Q: What does PBE+D4 give for Cd₂Ca₂AsPCl₂ (space group Pmm2, orthorhombic)?
A: The energy of mixing from CdCaAsCl and CdCaPCl in the P-6m2 structure is -0.182 meV/atom.